First-principles data

| Compound | Space group | Case | Theory | Remark | Result |
|---|---|---|---|---|---|
| K3VO(CO3)(O2)2 | Cm, no. 8 | at 300 kelvin | r2SCAN meta-GGA | - | four-phonon scattering as a percentage of all scattering of heat-carrying phonons 15; percentage contribution of tunneling to thermal conductivity 23 |
| O3-nickel dioxide | - | hole-type charge carriers | HSE06 with spin–orbit coupling | - | Seebeck coefficient at 300 K and a carrier concentration of 1e+18 cm⁻³ 743 uV/K; Seebeck coefficient at 300 K and a carrier concentration of 1e+19 cm⁻³ 545 uV/K; Seebeck coefficient at 300 K and a carrier concentration of 1e+20 cm⁻³ 346 uV/K; Seebeck coefficient at 300 K and a carrier concentration of 1e+21 cm⁻³ 151 uV/K |
| SrF3 | Cmcm, no. 63 | - | r2SCAN meta-GGA | - | n-type DOS effective mass 9.3 m0; effective density of states for electrons at T = 300 K 7.2e+20 cm^-3; energy offset of the next same-spin conduction band 0.04 eV; m_h 8.8 m0; hole DOS effective mass 13 m0; hole effective density of states (Nv) at 300 K 1.1e+21 cm^-3 |
| ordered SnSe0.2S0.8 | C2/m, no. 12 | hole-type charge carriers | r2SCAN with spin–orbit coupling | The undoped crystal's own electrons and holes change the coefficient by 10 μV/K or more up to 10¹⁹ per cm³ at 300 K, up to 10²⁰ at 600 K and up to 10²⁰ at 900 K, and the second set's often at heavier doping and lower temperature too. Those values, of which some even have their sign reversed, hang on the gap, and on giving electrons and holes the same relaxation time. r2SCAN usually makes a gap too narrow. HSE06 gives these bands a gap of 0.13 eV | max. power factor/τ (Seebeck magnitude ≥ 100 μV/K, T = 900 K) 100 ×10¹⁰ W/(m K² s) |
| ZnTaO3F | P-1, no. 2 | O vacancy, 2i Wyckoff site with reduced coordinates (0.24, 0.31, 0.5) | r2SCAN with HSE06 band edges | further charges may be stable | charge-state transition level (-2/-1) referenced to the VBM 5.84 eV; charge-state transition level (-2/-1) under the CBM 0.13 eV |
| Ca3Au2Ge3 | Cmcm, no. 63 | Au-197 Mossbauer data | r2SCAN meta-GGA | - | QS(Au) 3.18 mm/s; V_zz at the Au nucleus 29.6 ×10²¹ V/m²; η_Q(Au) 0.26 |
| FeNi5Rh4 | C2/m, no. 12 | - | r2SCAN with spin–orbit coupling | - | Fe orbital magnetic moment (spin quantization axis along [0.17 0 1]) 0.057 μB; m_orb(Fe) for M ∥ b 0.057 μB |
| ordered W0.5Mo0.5Mn2 | F-43m, no. 216 | - | r2SCAN meta-GGA | The state that began with all its spins parallel has moments of quite other sizes, and lies 139 meV per spin above this order in r2SCAN, which is far less than in the model. So its spins don't follow the model, and none of these values can be relied on | Curie–Weiss θ -2540 K |
| calcium nickel nitride (CaNiN) | P4/mmm, no. 123 | - | r2SCAN meta-GGA | - | mean atoms-in-molecules (AIM) basin volume for Ca 12.8 Å3; mean atoms-in-molecules (AIM) basin volume for Ni 18.2 Å3; mean atoms-in-molecules (AIM) basin volume for N 13.6 Å3 |
| K2AuH3 | C2/c, no. 15 | Au-197 Mossbauer data | r2SCAN meta-GGA | - | QS(Au) 8.73 mm/s; V_zz at the Au nucleus 78.3 ×10²¹ V/m²; η_Q(Au) 0.56 |
| RhAuZn2 | P4/mmm | 197Au Mössbauer spectrum | r2SCAN meta-GGA | - | QS(Au) 3.00 mm/s; V_zz at the Au nucleus 28.2 ×10²¹ V/m²; η_Q(Au) 0.00 |
| cubic perovskite AgZnF3 | - | hole-type charge carriers | HSE06 with spin–orbit coupling | - | Seebeck coefficient at 300 K and a carrier concentration of 1e+18 cm⁻³ 825 uV/K; Seebeck coefficient at 300 K and a carrier concentration of 1e+19 cm⁻³ 627 uV/K; Seebeck coefficient at 300 K and a carrier concentration of 1e+20 cm⁻³ 429 uV/K; Seebeck coefficient at 300 K and a carrier concentration of 1e+21 cm⁻³ 235 uV/K |
| Cs3OsN3 | P63/m, no. 176 | Os-189 Mossbauer data | r2SCAN+rVV10 | - | nuclear quadrupole coupling constant of osmium 45.40 mm/s; V_zz at the Os nucleus 63.7 ×10²¹ V/m²; η_Q(Os) 0.00 |
| Na2Ca3BiO6 | C2/m, no. 12 | - | r2SCAN meta-GGA | - | nearest-neighbour bond length d(Bi–O) 2.29 Å; nearest-neighbour bond length d(Ca–O) 2.32 Å; nearest-neighbour bond length d(Na–O) 2.45 Å |
| Ti3Mn2Co | P4/mmm | - | r2SCAN with spin–orbit coupling | - | m_L(Mn) with spins along the c direction 0.012 μB; Mn orbital magnetic moment (spin quantization axis along a) 0.015 μB; Co orbital magnetic moment (spin quantization axis along a) 0.029 μB |
| BaAg6F12 | R-3m, no. 166 | - | r2SCAN shifted to the HSE06 gap | - | linear absorption coefficient (direct transitions, 589 nm) 26 per μm |
| beta-sodium ferrite | - | - | r2SCAN with spin–orbit coupling | - | m_L(Fe) with spins along the c direction 0.016 μB; m_orb(Fe) for M ∥ b 0.016 μB |
| zinc-blende Ge0.5Si0.5 | - | Mn interstitial | HSE06 hybrid DFT | - | charge-state transition level (+1/+2) referenced to the VBM 0.37 eV; charge-state transition level (+1/+2) under the CBM 0.73 eV; charge-state transition level (0/+1) referenced to the VBM 0.96 eV; charge-state transition level (0/+1) under the CBM 0.14 eV |
| YTi2In4 | I4/mmm, no. 139 | - | r2SCAN with spin–orbit coupling | - | m_L(Ti) with spins along the c direction -0.034 μB; Ti orbital magnetic moment (spin quantization axis along a) -0.032 μB |
| rubidium tetrachloroaurate (RbAuCl4) | C2/c, no. 15 | - | r2SCAN with spin–orbit coupling | The holes are so heavy that they may hop rather than move in bands, which the calculation assumes | Seebeck coefficient S (undoped, DOS scattering, 900 K) -20 uV/K |
| R-3m GeSb2Te4(0001) on R-3 MgTiO3(0001) | - | - | r2SCAN+rVV10 with HSE06 band edges | this method missed its lab check | conduction band discontinuity ΔE_c (positive if higher in GeSb2Te4) -3.23 eV |
| K6OBr3 | R-3c, no. 167 | - | r2SCAN+rVV10 | - | E_form -1.54 eV atom⁻¹ |
| ordered Hf0.875Ti0.125O2 | P1, no. 1 | substitutional N impurity at the O site, Wyckoff site 1a, (x, y, z) = (0.88, 0.13, 0.76), atomic chemical potentials minimizing the defect formation energy | r2SCAN with HSE06 band edges | - | midgap formation energy 2.17 eV |
| InSb(100) covered by PdCoO2(01-12) | - | - | r2SCAN+rVV10 | this method failed a lab check: work of separation | ideal work of separation 1.18 J/m2 |